Simulation summary

* a-InGaZnO₄ (cooled at 270 K/ps) with interstitial O, site that relaxes to a peroxide ion in charge state 0, with one O bonded to two Ga at 1.98 and 2.12 Å and the second O to two In at 2.09 and 2.22 Å: HSE06 (relaxed in HSE06) (remark: a learned potential made the glass; not checked against measurements, and a related check on crystals missed; one site in one model; includes a lasting rearrangement of the glass; a lower form of another sort isn't counted) (-/2-) double acceptor level below the conduction band 1.91 eV, (-/2-) double acceptor level above the valence band 0.49 eV
* O_i defect in amorphous In-Ga-Zn oxide, cation ratio In:Ga:Zn = 4:2:3, where, in charge state 0, a peroxide bond joins an O lying 1.91 Å from Zn and 2.18 Å from In to an O lying 2.22, 2.28 and 2.31 Å from three In atoms: r2SCAN meta-GGA (remark: a learned potential made the glass; not checked against measurements, and a related check on crystals missed; a single hole may be bound too weakly; one site in one model; a lower form of another sort isn't counted; the holes would rather be in the valence band) (-/2-) double acceptor level below the conduction band 1.02 eV, (-/2-) double acceptor level above the valence band -0.01 eV
* N on O's site in amorphous Ga-Zn oxide (Ga:Zn = 1:1), mean over sites: HSE06 (relaxed in HSE06) (remark: a learned potential made the glass; not checked against measurements, and a related check on crystals missed) (+/0) donor level below the conduction band 1.60 eV, (0/-) acceptor level below the conduction band 1.25 eV, (+/-) transition level above the valence band 1.54 eV, (+/0) donor level above the valence band 1.37 eV, (0/-) acceptor level above the valence band 1.72 eV
* V_O in a-In-Ga-Zn-O (In:Ga:Zn = 1:2:1), site-averaged: DD-PBE0 (remark: a learned potential made the glass; not checked against measurements) (2+/0) transition level below the conduction band 0.56 eV, (+2/0) charge transition level below the conduction band minimum, after any downhill hop in each charge state 0.25 eV
* oxygen vacancy (V_O) in amorphous indium gallium oxide with In:Ga = 1:2, sample-averaged: HISS (remark: a learned potential made the glass; not checked against measurements) E_CBM − ε(+2/0), each charge state in its own ground-state site 0.10 eV
* ferroelectric LiTaO3 (R3c), H on O's site: HSE06 hybrid DFT (remark: the host's gap is unsure; this method missed its lab check) (+/0) donor level below the conduction band 0.43 eV
* 2H-MoS₂, substitutional C on the S site: HSE06 hybrid DFT (0/-) acceptor level below the conduction band 0.69 eV
* Cl on O's site in amorphous In-Ga oxide (In:Ga = 3:1), at an O site originally bonded to Ga at 1.89 Å, Ga at 1.98 Å, In at 2.15 Å, In at 2.45 Å: HISS (remark: a learned potential made the glass; not checked against measurements; one site in one model; one of its charges may have a lower form; the ion has left its site, so it's more like an interstitial near a neutral vacancy; includes a lasting rearrangement of the glass) (+/-) transition level below the conduction band -1.46 eV
* N dopant at the O site of amorphous Ga-Zn-O with cation ratio Ga:Zn = 5:1, at an O site with original Ga–O bond lengths of 1.84, 1.86 and 2.01 Å: r2SCAN meta-GGA (remark: a learned potential made the glass; not checked against measurements, and a related check on crystals missed; a single hole may be bound too weakly; one site in one model; may include the glass's own relaxation; includes a lasting rearrangement of the glass) (+/0) donor level below the conduction band 1.83 eV, (+/0) donor level above the valence band 0.57 eV
* F dopant at the O site of amorphous In-Ga-O with cation ratio In:Ga = 1:5, site-averaged: HISS (remark: a learned potential made the glass; not checked against measurements; some of its traps are shallow in r2SCAN, and may ionise in a larger cell) (+/-) transition level below the conduction band -0.18 eV